PET-OMat-S (machine-learned potential) run on AlB2-type YB2 [P6/mmm], Bi substituting for Y, 1 in 8 finished: substitution energy = 3.6 eV